{"compound": "orthorhombic intermetallic ZrNiBi", "space_group": "Cmcm, orthorhombic", "method": "r2SCAN+rVV10", "basal spacing of the crystal [Å]": 9.96, "closest interlayer contact distance [Å]": 4.07}